{"formula": "L12 Pt₃Sn", "sg": "Pm3̄m", "case": "gallium-on-tin substitution (Ga_Sn), 1 in 8", "xc": "PBEsol", "substitutional energy [eV]": -0.26}
{"formula": "Ta₂V₃Ni", "sg": "R3̄m", "case": "neutral antisite tantalum on the nickel sublattice (Ta_Ni), 24-atom cell, from the pure elements", "xc": "SevenNet-0 (machine-learned potential)", "E_form [eV]": 1.22}
{"formula": "TaRh₃", "sg": "P6₃/mmc", "case": "(0001)-oriented surface, 6.6 Å film", "xc": "HISS", "DOS within ~0.2 eV of EF [states/eV per atom]": 0.633}
{"formula": "KHBr₂", "sg": "I4/mcm", "xc": "vdW-DF3-opt2", "Hill-averaged shear modulus GH [GPa]": 8.50, "Hill-averaged Young's modulus [GPa]": 21.63, "single-crystal elastic constant C11 [GPa]": 32.03, "single-crystal elastic constant C12 [GPa]": 16.08, "single-crystal elastic constant C13 [GPa]": 8.73, "single-crystal elastic constant C33 [GPa]": 19.49}